First-principles data

Crystal & Space group & System & Functional & Result \\
\hline
Ba2CuZn & P63/mmc & (10-10) surface, 7.7 Å film & PET-OMat-S (machine-learned potential) & γ_surf 0.42 J m-2 \\
TiAg8 & I4/mmm & - & PET-OMat-S (machine-learned potential) & bulk modulus 90 GPa \\